| formula | symmetry | system | theory | surface energy [J/m²] |
|---|---|---|---|---|
| PtCuAl3(11-20) surface | P3m1, trigonal | 6.4 Å thin film | DFT-PBE | 1.2 |